{"compound": "AlH2 adsorbed on Al/Ni-terminated NiAl(110)", "method": "rev-vdW-DF2", "d_min(Al–Ni), adsorbate Al to surface Ni [Å]": 2.35, "shortest Al(adsorbate)–Al(surface) bond length [Å]": 2.82, "d_min(H–Ni), adsorbate H to surface Ni [Å]": 1.55, "max. Al-H bond length (adsorbate) [Å]": 1.87}
{"compound": "the reaction IrI3* → IrI2* + I* on Al/Ir-terminated IrAl(110)", "method": "optB88-vdW//rev-vdW-DF2", "remark": "this method puts whole depositions too far uphill", "reaction energy E_rxn, non-interacting separate adsorbates [eV]": -0.41}
{"compound": "InGaZnO₄ in a low-density amorphous state at 5.24 g/cm³", "system": "Zn atom (bonded to 4 O; 3.65 Å from the defect) at an O vacancy holding two H (charge 0; as two H on metals; the missing O was bonded to 2 Ga and 1 Zn; nearest metals Zn at 1.7 Å, Ga at 2.0 Å, Ga at 2.7 Å, Zn at 2.8 Å and Zn at 3.5 Å)", "method": "LAK on r2SCAN geometries", "remark": "such values missed their lab check; a learned potential made the glass; includes a lasting rearrangement of the glass", "⁶⁷Zn NQCC (C_Q) [MHz]": 34.9}
{"compound": "the gas-phase dissociative electron attachment e⁻ + AlMe2(NH2) → AlMe(NH2) + CH3⁻", "method": "B2GP-PLYP-D3(BJ)//ωB97X-D3(BJ)", "remark": "not checked against measurements", "thermodynamic threshold energy at 0 K [eV]": 3.55}
{"compound": "amorphous In-Zn oxide (In:Zn = 5:1)", "system": "O atom (bonded to 3 In and 1 Zn; to 2 In and 1 Zn without the defect; 3.51 Å from the defect) at interstitial H (charge -1; as H on metal; nearest metals In at 1.9 Å, In at 2.3 Å, Zn at 2.6 Å, Zn at 2.9 Å and In at 3.2 Å)", "method": "HSE06 on r2SCAN geometries", "remark": "such values missed their lab check; a learned potential made the glass; usually not the lowest form at this charge", "C_Q(¹⁷O) [MHz]": -1.88}
{"compound": "single Pb atom on freestanding graphene containing a 21.8° tilt grain boundary composed of 5-7 rings", "system": "where the atom settles on the sheet", "method": "r2SCAN+rVV10", "remark": "the spin state depends on the k-mesh", "Hirshfeld spin moment of Pb [Bohr magnetons]": 1.03, "spin moment of the whole cell (N↑ − N↓) [Bohr magnetons]": 1.95}
{"compound": "a-In₂O₃", "system": "In atom (bonded to 5 O; 3.76 Å from the defect) at an O vacancy holding one H (charge +1; as H on metal; the missing O was bonded to 3 In; nearest metals In at 2.0 Å, In at 2.2 Å, In at 2.5 Å, In at 3.2 Å and In at 3.7 Å)", "method": "LAK on r2SCAN geometries", "remark": "such values missed their lab check, which had only other elements; a learned potential made the glass; the sign means little, as η is near 1", "nuclear quadrupole interaction constant C_Q(¹¹⁵In) [MHz]": -194}
{"compound": "orthorhombic La₃Sn₇", "space_group": "Cmmm", "system": "at the r2SCAN equilibrium geometry, lattice constants ordered a < c < b", "method": "DFT-PBEsol", "areal ballistic conductance for transport normal to the (111) plane [×10¹⁵ S/m²]": 0.330}